Calculated properties

compound & space group & case & method & result \\
\hline
CaCdAl8O14 & C2 & -0.75% uniaxial strain along [010] & r2SCAN meta-GGA & lowest Γ-point phonon frequency excluding acoustic modes (imaginary reported as negative) 100.7 1/cm; orientationally averaged electronic relative permittivity εr,∞ 2.777; direction-averaged n(0) 1.666 \\
Fe1 Ge1 Hf1 Ru1 & F-43m & - & HSE06 hybrid DFT & calculated electronic band gap 1.27 eV \\
Ca2 Co1 O3 & Immm & - & PBEsol+SOC & density of states within about 0.2 eV of the Fermi energy 0.568 states/eV per atom; maximum site-projected spin moment 1.249 μ_B; maximum absolute m_orb over all atomic sites 0.138 μ_B \\
Mn1 O2 Zn1 & P-4m2 & - & MS1 & magnetization M 1.25 μB per atom \\
C4 Ta3 Ti2 V1 & C2 & - & PET-OMat-S (machine-learned potential) & volume 12.4 Å³/atom \\
Au1 La1 Pd1 Pt1 & Pmmm & - & r2SCAN meta-GGA & mass density 13.56 g/cc; mean nearest-neighbor separation 2.976 angstrom; cell parameter a 4.061 angstrom; unit-cell parameter b 4.351 angstrom; c-axis length 4.418 angstrom; mean distance between the platinum site and the 12 closest atoms 3.026 angstrom \\
beta-SrBr2 & Fm-3m & - & DFT (PBEsol) & lowest Γ-point phonon frequency excluding acoustic modes (imaginary reported as negative) 107.4 1/cm; lattice thermal conductivity (κxx + κyy + κzz)/3 at 300 K 1.583 W m-1 K-1; mean κ_lat of the monoisotopic crystal at T = 300 K 1.586 W m-1 K-1 \\
Ta1 V1 & P4/nmm & same cell size and shape as VW & r2SCAN meta-GGA & mean nearest-neighbor separation 2.612 angstrom; mean distance between the tantalum site and the 14 closest atoms 2.871 angstrom \\
Na1 P1 Sn1 & P6_3mc & - & PBEsol+D3(BJ) & calculated lowest direct bandgap 1.247 eV \\
Cr1 Fe1 V4 & P4/mmm & +2% biaxial strain parallel to (001) & DFT-LDA & density of states within about 0.2 eV of the Fermi energy 0.689 states/eV per atom; strain-induced change in total energy 12.93 meV atom⁻¹; mean biaxial stress (tension positive) 8.894 GPa \\
Cu1 In2 Pd1 & Fm-3m & - & PBEsol+SOC & density of states within about 0.2 eV of the Fermi energy 0.241 states/eV per atom \\
Al1 Se4 W1 & C2/m & - & r2SCAN meta-GGA & mean distance between the selenium site and the 3 closest atoms 2.559 angstrom \\
Hg1 Mg2 Se1 Te2 & Cm & - & MACE-MPA-0 (machine-learned potential) & lowest Γ-point phonon frequency excluding acoustic modes (imaginary reported as negative) 36.27 1/cm \\
Ir2 Si2 Sm1 & I4/mmm & - & PBEsol+SOC & calculated electronic band gap 0.00 eV \\
As2 In3 P1 & I-4m2 & - & DFT-LDA & isotropic shear modulus μ (Hill approximation) 29.67 GPa; VRH Young's modulus 77.00 GPa; elastic stiffness constant C11 109.3 GPa; elastic stiffness constant C12 30.66 GPa; elastic stiffness constant C13 50.38 GPa; elastic stiffness constant C33 88.80 GPa \\
As1 P2 Se1 Y4 & P2/m & - & PET-OMat-S (machine-learned potential) & B0 79 GPa \\